Computed values

PBE gives germanium [P43212, tetragonal] (uniaxially strained by +1.5% along [110]) an avg. transverse strain ε_T of -0.391 %.
PBE0 predicts that scandium orthoarsenate [I-4, tetragonal] has a calculated band gap of 7.16 eV.
HSE06@PBE predicts that HfSi2N4 [P21/m, monoclinic] has a calculated band gap of 3.65 eV.
HSE06@PBE gives SnGeSTe [R3m, rhombohedral] a calculated band gap of 0.17 eV.
PBE predicts that Hf3P2S3 [P-62m] (-1.5% biaxial strain in the (0001) plane) has a density of states N(E) averaged over approximately E_F ± 0.2 eV of 0.164 states/eV per atom, a strain energy of 9.447 meV/atom and a mean in-plane stress σ_∥ (positive = tensile) of -5.173 GPa.
AM05 predicts that Al5P4As [Cm, monoclinic] (remark: doubtful) has a conduction-band effective mass of 0.32 mₑ.
PBE gives FeCo2Ni intermetallic [P4/mmm, tetragonal] a density of states N(E) averaged over approximately E_F ± 0.2 eV of 0.919 states/eV per atom, a Fermi-surface average of v_F of 3.420 10⁵ m/s, a spin polarisation of the electronic states near the Fermi level of -65.97 % and a max. atomic spin moment m_s of 2.709 μ_B.
r2SCAN predicts that Fe6Co5Ni intermetallic [Cmmm, orthorhombic] (+1% biaxial strain parallel to (001)) has a distance from cobalt to the furthest atom in its first coordination sphere of 2.474 Å and a perpendicular strain ε_⊥ along the (001) normal of -1.066 %.
PBEsol gives Co2SnWO7 [Cm] an atomic volume of 13.3 Å³ per atom.
WC predicts that the iron cobalt telluride FeCo2Te4 [C2/m, monoclinic] (at a pressure of 10 GPa) has a magnetic moment of 0.09 Bohr magnetons per atom.
PET-OMat-S (machine-learned potential) gives hafnium(III) nitride [Fm-3m, cubic] (cell parameters taken from TiN) (remark: without LO-TO splitting) a top zone-centre optical mode of 658 1/cm.
PBE gives beta-YPS (uniaxially strained by -0.8% along [001]) a distance from oxygen to the furthest atom in its first coordination sphere of 1.648 Å and an avg. transverse strain ε_T of 0.266 %.
PW91 predicts that the titanium hafnium carbide TiHfC2 [P4/mmm, tetragonal] has a density of states N(E) averaged over approximately E_F ± 0.2 eV of 0.146 states/eV per atom.
LDA gives MoSiC2 [P3m1, trigonal] (uniaxially strained by +1.5% along [0001]) a calculated band gap of 0.00 eV.
PET-OMAD-S (machine-learned potential) predicts that GaBPSb [R3m, rhombohedral] has a ΔE_f of -0.05 eV atom⁻¹.
As measured, unstrained WO3 (monoclinic, P21/c) has a band gap of 2.8 eV. r2SCAN gives tungstia [Pm-3m, cubic] (uniaxially strained by -2% along [110]) a calculated band gap of 0.61 eV.
Stillinger-Weber (force field) predicts that Cd4HgTe5 [Imm2] has an atomic volume of 33.9 Å³ per atom.
WC predicts that the sodium vanadium oxide NaVO2 [C2/m, monoclinic] (+2.4% biaxial strain parallel to (100)) has a magnetic moment of 0.00 Bohr magnetons per atom.
GW (G0W0 from PBE) gives monoclinic caustic soda [P21/m, monoclinic] a calculated lowest direct band-gap energy E_dir of 5.626 eV.
r2SCAN gives nickelous chloride [Fm-3m, cubic] a magnetic moment of 0.67 Bohr magnetons per atom.
SevenNet-0 (machine-learned potential) gives CaSrZr2O6 [P4/mmm] (remark: without LO-TO splitting) a top zone-centre optical mode of 793 1/cm.
vdW-DF predicts that Mn3CoNi4 intermetallic [Cmmm, orthorhombic] has a density of states N(E) averaged over approximately E_F ± 0.2 eV of 0.846 states/eV per atom, a spin polarisation of the electronic states near the Fermi level of -36.55 % and a max. atomic spin moment m_s of 3.384 μ_B.
PBE gives the indium gallium telluride InGaTe2 [I222, orthorhombic] a ΔE_f of -0.26 eV atom⁻¹.
r2SCAN gives CsRbI2 [P-3m1] (remark: without LO-TO splitting) a top zone-centre optical mode of 81 1/cm.